HSE06 predicts that the complex formed by a substitutional B impurity at the Si site and a substitutional P impurity at the Si site in sinoite (Si2N2O) (charge +1, spin 1/2, about C1 symmetry, nucleus: P with 1 O at 1.56 Å and 3 N at 1.63 to 1.66 Å, part of the defect, 4.17 Å from the atom with the most spin) (remark: not fully relaxed; the isotropic part lacks core polarization) has a ³¹P HFC A_xx (principal value of smallest magnitude) of 3.30 MHz, a middle principal phosphorus-31 HFC value by magnitude of 3.49 MHz and a ³¹P principal hyperfine coupling constant (largest in magnitude) of 5.87 MHz.